DFT results

compound & case & functional & result \\
\hline
the second intermediate in the aqueous cleavage of the Si-N bond of SiF3-NH2 (a cluster model of silicon nitride) by F⁻ & 3 further explicit waters, etchant at 1 mol/L, associative path; at this point: adduct & ωB97M-V/SMD//B3LYP-D4 & Si-N Wiberg bond order (bond to the leaving group) 0.63; intrinsic atomic orbital charge on the central Si 1.95 e; intrinsic atomic orbital charge on the leaving N -1.00 e; Si-O Wiberg bond order (new bond) 0.34 \\
the second intermediate in the aqueous cleavage of the Si-N bond of Si(NH2)3-N(SiH3)2 (a cluster model of silicon nitride) by HF with H3PO4 & 3 further explicit waters, etchant at 1 mol/L, its parts already together, associative path; at this point: adduct & ωB97M-V/SMD//B3LYP-D4 & Si-N Wiberg bond order (bond to the leaving group) 0.71; intrinsic atomic orbital charge on the central Si 1.79 e; intrinsic atomic orbital charge on the leaving N -1.34 e; Si-F Wiberg bond order (new bond) 0.59 \\
third intermediate in the aqueous cleavage of the Si-N bond of Si(OH)2F-NHSiH3 (a cluster model of silicon nitride) by water & 3 further explicit waters, in pure water, associative path; at this point: adduct & ωB97M-V/SMD//B3LYP-D4 & Si-N Wiberg bond order (bond to the leaving group) 0.42; intrinsic atomic orbital charge on the central Si 1.91 e; intrinsic atomic orbital charge on the leaving N -0.94 e \\
second transition state in the aqueous cleavage of the Si-N bond of Si(OH)2F-NHSiH3 (a cluster model of silicon nitride) by water & 3 further explicit waters, in pure water, associative path; at this point: H transfer & ωB97M-V/SMD//B3LYP-D4 & Si-N Wiberg bond order (bond to the leaving group) 0.76; intrinsic atomic orbital charge on the central Si 1.87 e; intrinsic atomic orbital charge on the leaving N -1.19 e \\
third transition state in the aqueous cleavage of the Si-N bond of Si(NH2)2(OH)-NH2 (a cluster model of silicon nitride) by F⁻ & 3 further explicit waters, etchant at 1 mol/L, associative path; at this point: Si-N breaks and H transfer & ωB97M-V/SMD//B3LYP-D4 & Si-N Wiberg bond order (bond to the leaving group) 0.12; intrinsic atomic orbital charge on the central Si 1.86 e; intrinsic atomic orbital charge on the leaving N -0.85 e \\
the fifth intermediate in the aqueous cleavage of the Si-N bond of SiH(NH2)2-NHSiH3 (a cluster model of hydrogen-rich nitride or polysilazane) by water (helped by H3PO4) & 3 further explicit waters, etchant at 1 mol/L, associative path; at this point: adduct & ωB97M-V/SMD//B3LYP-D4 & Si-N Wiberg bond order (bond to the leaving group) 0.74; intrinsic atomic orbital charge on the central Si 1.52 e; intrinsic atomic orbital charge on the leaving N -1.18 e; Si-O Wiberg bond order (new bond) 0.77 \\
the third intermediate in the aqueous cleavage of the Si-N bond of Si(NH2)3-NHSi(NH2)3 (a cluster model of silicon nitride) by acid hydrolysis with H3O⁺ & 3 further explicit waters, etchant at 1 mol/L, associative path; at this point: adduct & ωB97M-V/SMD//B3LYP-D4 & Si-N Wiberg bond order (bond to the leaving group) 0.77; intrinsic atomic orbital charge on the central Si 1.74 e; intrinsic atomic orbital charge on the leaving N -1.19 e; Si-O Wiberg bond order (new bond) 0.71 \\
second intermediate in the aqueous cleavage of the Si-N bond of Si(OH)2-NH in the ring Si(OH)2NH(SiH2NH)2 (a cluster model of silicon nitride) by H3PO4 & 3 further explicit waters, etchant at 1 mol/L, associative path; at this point: adduct & ωB97M-V/SMD//B3LYP-D4 & Si-N Wiberg bond order (bond to the leaving group) 0.40; intrinsic atomic orbital charge on the central Si 1.80 e; intrinsic atomic orbital charge on the leaving N -0.95 e \\